compound & system & method & remark & reaction energy per 3 O replaced by 2 N in the bare film, consuming NH$_{3}$ and releasing H$_{2}$O (negative if favorable) [eV] \\
\hline
substrate-free ZrO$_{2}$ film with a thickness of 6 cation layers, cut parallel to the (001) plane of the polar Pca21 crystal & polar axis c, with 1 × (3 O replaced by 2 N) on each face per 27 Å² cell, faces named by its polarization as cut & r²SCAN on r²SCAN+rVV10 geometries & not checked against measurements; the film left that phase as it relaxed, and what it became depends on the search; rough, as the bare film leaves this phase & 5.382 \\